Calculated properties

According to DFT (PBEsol), Al1 Co3 Ni1 Ta1 in R3m has a formation energy of -0.28 eV per atom.
At the PET-OMat-S (machine-learned potential) level, Cd2 Pb1 S1 Se2 in Imm2 shows a formation energy of -0.52 eV per atom.